Simulation summary

According to PBEsol, the crystal surface cut parallel to the (5 $\bar{1}$ 1) plane of platinum (Fm$\bar{3}$m, cubic) (unreconstructed, vicinal to (100)) (remark: not checked against measurements) has a specific surface energy of 2.20 J m-2.

At the PBEsol level, Br atom adsorption on the (0001) surface of ruthenium metal (P6$_3$/mmc, hexagonal) (unreconstructed, with the B step (close-packed, with a triangular microfacet), on the vicinal (01-19) surface with terraces 10.5 Å wide on average, between A and B steps in turn, one Br per 8.1 Å of step, with Br in the terrace's middle, in an hcp hollow, bonded to 3 Ru of the terrace) (remark: not checked against measurements) shows an energy relative to the most stable terrace site of 0.08 eV.

According to LDA, a BaTiO$_3$-based perovskite alloy with 2 Sr on the Ba sublattice and 2 Zr on the Ti sublattice per 8 formula units (one quasi-random cell, stress-free, space group Cm, pseudocubic axes a ≤ b ≤ c, single domain at 0 K and fixed strain) (remark: the same calculation in r2SCAN+rVV10 missed its lab check; the cell is polar, so this may be a frozen ferroelectric's response; its symmetry isn't settled) has a min. principal dielectric constant (static) of 32.9, an intermediate principal static relative permittivity of 72.5 and an ε$_{static}$ (largest eigenvalue) of 76.2.

According to DD-RSH-CAM, a Pd$_\text{i}$ center in trigonal yttrium oxyfluoride has a nearest-neighbor Pd-O distance (charge state +4) of 2.01 Å, a nearest-neighbor Pd-O distance (charge state +3) of 2.03 Å, a nearest-neighbor Pd-O distance (charge state +2) of 2.04 Å, a nearest-neighbor Pd-O distance (charge state +1) of 2.13 Å, a nearest-neighbor Pd-O distance (charge state 0) of 2.21 Å and a nearest-neighbor Pd-F distance (charge state -2) of 2.53 Å.

At the r2SCAN-D4//ωB97X-D3(BJ) level, the gas-phase ion-pair formation e⁻ + Zr(NHMe)(NMe2)3 → Zr(NHMe)(NMe2)2⁺ + NMe2⁻ + e⁻ (remark: not checked against measurements) shows a thermochemical reaction threshold ΔE(0 K) of 8.30 eV.

At the r2SCAN level, the Ga$_\text{Si}$–Ga$_\text{Si}$ center in c-silicon (net spin 0 μB at charge 0 and 1 μB at charge -1) (remark: such values missed their lab check) shows a lattice relaxation energy in charge state 0, starting from the relaxed structure of charge state -1 of 0.13 eV, a Huang–Rhys factor in charge state 0, starting from the geometry of charge state -1 of 8.4, an energy of the effective phonon mode at charge 0, 1D configuration coordinate for the 0/-1 transition of 15 meV, a lattice relaxation energy in charge state -1, starting from the relaxed structure of charge state 0 of 0.23 eV, a Huang–Rhys factor in charge state -1, starting from the geometry of charge state 0 of 9.7 and an energy of the effective phonon mode at charge -1, 1D configuration coordinate for the 0/-1 transition of 23 meV.

According to LDA on r2SCAN+rVV10 geometries, a vacancy of O at the 180° domain wall on (010) in polar orthorhombic (Pca21) Hf0.5Zr0.5O2 (with the tetragonal pattern kept and the polar layers in register, cations ordered in planes that alternate along c, charge 0, defect at (0.25, 0.25, 0.25) of the non-polar parent's cell, 4-fold O site, one defect per 53 Å² of wall, wall moving with oxygen staying in its cation tetrahedron) (remark: not checked against measurements; may be far too low, as this method favours a form midway through the step) has an E$_a$ for the wall step through the defect, easier direction of 0.051 eV, a harder-direction activation barrier for a domain-wall step across the defect of 0.140 eV and a clean-wall barrier for an equal wall area of 0.080 eV.

At the DD-PBE0 on HSE06 geometries level, a Tc$_\text{Zr}$ center in baddeleyite (zirconium dioxide) (charge -1, spin 1, about C1 symmetry, nucleus: Tc with 6 O at 2.00 to 2.22 Å, part of the defect and with the most spin) (remark: transition-metal guests' couplings missed their lab check; the orbital term is left out, and may be large) shows a ⁹⁹Tc Fermi-contact hyperfine constant of -347 MHz and a technetium-99 anisotropic hyperfine coupling b (A∥ = a + 2b) of 76.0 MHz.

According to HSE06 on r2SCAN geometries, an O atom (bonded to 1 In, 1 Ga and 1 Zn; 3.40 Å from the defect) at interstitial H (charge +1; as a hydroxyl; nearest metals In at 2.6 Å, Ga at 2.6 Å, In at 2.7 Å, In at 3.1 Å and In at 3.2 Å) in amorphous 2:1:3 indium-gallium-zinc oxide (remark: such values missed their lab check; a learned potential made the glass; includes a lasting rearrangement of the glass) has a NQCC C_Q for ¹⁷O of 5.43 MHz.

According to r2SCAN, interstitial Ar diffusion in titanium monocarbide (Fm$\bar{3}$m, cubic) (at rest Ar takes a site of C and pushes that atom out, at the highest saddle for diffusion in three dimensions, Ar next to 3 Ti and 4 C, host C displaced off the lattice sites) (remark: rough, from a coarse k-mesh) has a trace of the relaxation volume tensor of 31.5 Å³.

According to binary-encounter-Bethe (BEB) theory on G0W0 levels//ωB97X-D3(BJ), gaseous Sn(iPr)(NMe2) (name: (dimethylamido)(isopropyl)tin) (remark: not checked against measurements) has a peak position of the electron-impact ionization cross section of 67 eV.

According to HSE06, vanadium (V, which isn't a vacancy) on Si's site next to a vacancy of C in 4H-SiC (P63mc) (4H polytype, charge 0, spin 1/2, on the hexagonal site of C and the hexagonal site of Si, about Cs symmetry, nucleus: Si with 3 C at 1.88 to 1.93 Å, 2.72 Å from the atom with the most spin) (remark: the isotropic part lacks core polarization) has a Si-29 contact hyperfine constant of 231 MHz and a ²⁹Si anisotropic HFCC A$_{aniso}$ (A∥ = A$_{iso}$ + 2A_aniso) of 23.3 MHz.

According to RPBE//rev-vdW-DF2, the reaction Ir(C2H4)2(Cp)* + H* → Ir(C2H4)2* + CpH* on Si-terminated IrSi(011) (axes b < a < c) (remark: the path may rise further; the barrier may be far too high, as the path may not begin at the reactant's lowest pose; only an estimate, as no saddle converged) has a transition-state energy relative to the separately adsorbed reactants of 1.07 eV.

According to ωB97M-V//ωB97X-D3(BJ), gaseous CoH(iPr-amd) (name: (N,N'-diisopropylacetamidinato)hydridocobalt) (remark: a ground state's spin is unsure; not a one-electron transition, so may not be a spectrum's first strong band) has an E(cation//cation) − E(cation//neutral) of -0.21 eV.

At the r2SCAN level, the Al$_\text{Y}$–Hf$_\text{Y}$ center in cubic yttria (Ia$\bar{3}$, cubic) (charge -1, C1 symmetry, further mode above the host's phonon bands: the only one, largest on an O with 1 Hf, 2 Y and 1 O as neighbours) shows a mode frequency (harmonic) of 732 cm-1.

At the rev-vdW-DF2 level, Rh(hfac)(CO)2 adsorbed on Rh(111) precovered with 10.2 Si per nm² (1.57 nm² cell, hfac: hexafluoroacetylacetonate) (remark: the surface itself rearranges) shows a longest intra-adsorbate C-C bond length of 1.54 Å and a longest C–F bond in the adsorbed species of 1.36 Å.

At the optB88-vdW//rev-vdW-DF2 level, Co(acac)2 adsorbed on Si-terminated CoSi2(111) precovered with 8.1 H per nm² (1.49 nm² cell, acac: acetylacetonate) (remark: the same calculation in rev-vdW-DF2 missed its lab check on clean surfaces; the layer has a lower arrangement that the search missed) shows a binding energy to the surface (negative if bound) of -2.26 eV.

According to binary-encounter-Bethe (BEB) theory on G0W0 levels//ωB97X-D3(BJ), gaseous VH(OEt)3 (name: triethoxohydridovanadium) (remark: not checked against measurements) has an electron-impact TICS at 10 eV of 0.0827 Å², an electron-impact TICS at 12 eV of 0.850 Å², an electron-impact TICS at 15 eV of 3.29 Å², an electron-impact TICS at 20 eV of 9.09 Å², an electron-impact TICS at 30 eV of 17.8 Å² and an electron-impact TICS at 50 eV of 25.3 Å².

At the LAK on r2SCAN geometries level, a Ga atom (bonded to 4 O; to 5 O without the defect; 2.38 Å from the defect) at interstitial H (charge +1; as a hydroxyl; nearest metals Ga at 2.3 Å, Ga at 2.4 Å, In at 2.8 Å, Ga at 2.9 Å and In at 3.0 Å) in amorphous In-Ga-Zn oxide (In:Ga:Zn = 1:2:1) (remark: such values missed their lab check; a learned potential made the glass; includes a lasting rearrangement of the glass) shows a gallium-71 quadrupolar coupling C_Q of 9.8 MHz.

At the ωB97M-V/SMD//B3LYP-D4 level, TS1 for hydrolysis of the Si-Si bond of the Si cluster model Si(SiH$_3$)(OH)$_2$-SiH$_3$ in water (1 further explicit water, in pure water, associative path; at this point: Si-O forms and 2 H transfers) shows a Si–Si(leaving group) Wiberg bond index of 0.91, an intrinsic atomic orbital (IAO) charge on the Si center of 1.11 e, a partial charge on the leaving silicon from intrinsic atomic orbital analysis of 0.30 e and a Wiberg bond order of the Si–O bond being formed of 0.45.

At the harmonic transition-state theory on r2SCAN+rVV10//rev-vdW-DF2 level, the reaction W(C6H6)2* → W(cyclo[CCHCHCHCHCH])(C6H6)* + H* on W(110) (remark: the same calculation in rev-vdW-DF2 missed its lab check on barriers) shows a base-10 logarithm of the forward reaction rate constant in s⁻¹ at 200 °C of 7.7, a base-10 logarithm of the forward reaction rate constant in s⁻¹ at 300 °C of 8.6, a base-10 logarithm of the forward reaction rate constant in s⁻¹ at 400 °C of 9.2 and a log10 of the probability of reaction per surface impingement from the gas at 300 °C of 0.0.

According to RPBE on r2SCAN geometries, vacancy-assisted In migration in tantalum diboride (P6/mmm, hexagonal) (on Ta's site, paired with a vacancy of Ta) (remark: not checked against measurements) has a solute–vacancy binding energy (positive = attractive) of 0.18 eV.

At the LAK on r2SCAN geometries level, the F-43m AlAs host with tellurium incorporated at 1.56% of the arsenic lattice positions (3.4×10²⁰ cm⁻³) (periodic array of neutral dopants, at the undoped r2SCAN lattice, no spin-orbit coupling) (remark: not checked against measurements) shows a shift of the valence band maximum on doping, referenced to the host atomic cores of -0.022 eV, a retained spectral weight at the valence band maximum (VBM) of 99 %, a Te contribution to the valence band maximum of 1.0 %, an E$_C$(doped) − E$_C$(undoped) with the host cores aligned of -0.029 eV, a spectral weight retained by the conduction band edge of 99 % and a proportion of the CBM wavefunction residing on Te of 1.7 %.

According to TASK, a Si vacancy near the interface of SiO2 on relaxed Si0.25Ge0.75(001) (8.0 Å into the Si0.25Ge0.75 from interface 1, at a site bonded to 3 Ge + 1 Si) (remark: one site in one model; one charge is only metastable; includes a wider rearrangement of the stack; not converged with the cell's size; the same calculation in HSE06 missed its lab check) has a (-3/-4) charge transition level above the VBM of Si$_{0.25}$Ge$_{0.75}$ of 1.16 eV.

According to HSE06, an Al atom (bonded to 5 O at 1.78 to 1.89 Å; 1.7 Å from the defect's centre; 4.2 Å into the amorphous Al2O3 from the interface at the Ga face (0001) of Al0.25Ga0.75N) at an O vacancy (charge +2; 2.7 Å into the amorphous Al2O3 from the interface at the Ga face (0001) of Al0.25Ga0.75N) in a stack of Al$_2$O$_3$/Al$_{0.25}$Ga$_{0.75}$N(0001) (remark: one small model of the interface; the glass has partly ordered) has a ground-state IAO charge of Al of 1.31 e.

According to HSE06, a Si vacancy near the interface of nitrided SiO2 on Si(110) (2.7 Å into the Si from interface 1, at a site bonded to 4 Si) (remark: one site in one model; a nearby site is lower; a lower state of another sort isn't counted; the defect moves or rebonds away from this site; includes a wider rearrangement of the stack; its rebonding leaves an atom further out short of a bond; this method missed its lab check) has a disproportionation energy U_eff for 2 D^q → D^(q+1) + D^(q−1), q = -1 of -0.15 eV.

At the LAK on r2SCAN geometries level, an In atom (bonded to 5 O at 2.11 to 2.34 Å) in amorphous In-Ga oxide (In:Ga = 1:2) (defect-free, quenched sample 6) (remark: such values missed their lab check, which had only other elements; a learned potential made the glass) shows a C_Q (e²qQ/h) of ¹¹⁵In of 223 MHz.

At the DLPNO-CCSD(T)/CBS//B3LYP-D4 plus ωB97M-V/SMD solvation level, the process HF + SiH(OH)(GeH$_3$)$_2$ → SiHF(GeH$_3$)$_2$ + H$_2$O in the aqueous phase (undissociated molecules at 1 mol/L in pure water, no explicit solvent) (remark: checked against only a few measurements; the continuum hydrates HF too weakly) shows a Gibbs free energy of reaction at 25 °C of -31.8 kJ/mol.

According to rev-vdW-DF2//r2SCAN+rVV10, the reaction H(g) + CH3* → CH4(g) (abstraction by a radical) at a surface C atom on otherwise H-terminated diamond (111) surface (a neighbouring C bears H, 0.88 nm² cell) (remark: r2SCAN+rVV10 missed its lab check on barriers) has a surface reaction barrier from the adsorbed reactant, E$_{act}$ of 0.91 eV, a transition-state energy relative to the separated reactants of 0.87 eV and an E$_a$,rev (from adsorbed products) of 2.21 eV.

According to PW6B95-D3(BJ)//ωB97X-D3(BJ), the gas-phase reaction Si(CH$_3$)$_4$ + SiH$_3$N(CH$_3$)$_2$ → Si(CH$_3$)$_3$(N(CH$_3$)$_2$) + SiH$_3$CH$_3$ (remark: not checked against measurements) has an enthalpy of reaction at 298 K of -6.5 kJ/mol.

According to transition-state theory with Eckart tunneling on ωB97M-V//ωB97X-D3(BJ), the gas-phase reaction Hf(CH3O)(MeCp)2(CH3) + cyclo[NHSiH2NHSiH2] → Hf(NHSiH2NHSiH2(cyclo[C(CH3)CHCHCHCH]))(CH3O)(MeCp)(CH3) (second reactant: a molecular model of a silazane ring of two Si; surface modeled: silicon nitride) (remark: not checked against measurements; another of the model's groups binds in the highest saddle, which may lie too low; a structure keeps a stray imaginary mode; part of the path wasn't followed, so the barrier may be higher) has a log10 of the reaction efficiency k/k$_{coll}$ at 100 °C in the high-pressure limit of -19.8, a log10 of the reaction efficiency k/k$_{coll}$ at 200 °C in the high-pressure limit of -17.1, a log10 of the reaction efficiency k/k$_{coll}$ at 300 °C in the high-pressure limit of -15.3 and a log10 of the reaction efficiency k/k$_{coll}$ at 400 °C in the high-pressure limit of -14.1.

According to r2SCAN+rVV10, a (001)-oriented SrTiO$_3$/SrZrO$_3$ perovskite superlattice (2 and 2 cation planes in turn, stress-free, space group Pmc21) (remark: not checked against measurements) has a proportion of the valence band edge derived from oxygen states of 0.97, a titanium character of the conduction-band-edge states of 0.84 and an oxygen character of the conduction-band-edge states of 0.12.